LDA + Kubo-Greenwood on PBEsol geometries gives randomly distributed Ru vacancies in Ru2Si (space group Pnma) (6.2 defects per 100 lattice sites, i.e. 9% of the Ru sublattice, static lattice, directionally averaged) (remark: not checked against measurements) a residual resistivity of 140 μΩ cm and a residual resistivity per defect concentration of 22 μΩ cm per % of sites.

B2GP-PLYP-D3(BJ)//ωB97X-D3(BJ) predicts that dissociative electron attachment to gas-phase TiClBr3 yielding TiBr3⁻ + Cl (remark: not checked against measurements) has a thermochemical threshold energy at 0 K of 1.94 eV.